Calculated properties

The band of the skeletal bend at C bonded to Mo and O (mixed with the skeletal bend at Mo bonded to five C and O; antisymmetric Mo-C stretch of C bonded to Mo and O; the 4th highest in wavenumber of 4 such; 5 modes per cell) at the reacting site after the step Mo(CO)6 → Mo(CO)5* + CO on α-cristobalite SiO2(101) with 4.9 single silanols per nm² (1.6 nm² cell) was studied in DFT-PBEsol (remark: such values missed their lab check in r2SCAN+rVV10; the product may have lower forms; less sure, as it couples to atoms that were held), where its mean harmonic wavenumber weighted by IR intensity equals 379 cm⁻¹.
Within rev-vdW-DF2, the band of the twist of CH2 bonded to C and Si (mixed with the rock of CH3 bonded to C; the lower in wavenumber of 2 such; one mode per cell) at the reacting site after the step Si-H* + Si(nPr)Cl3 → Si-Si(nPr)Cl2* + HCl on Si(100)-(2×1)-H phase with all dimers doubly occupied as H–Si–Si–H (lateral cell size 1.2 nm²) (remark: the product may have lower forms) is found to have a band position (harmonic approximation) of 977 cm⁻¹.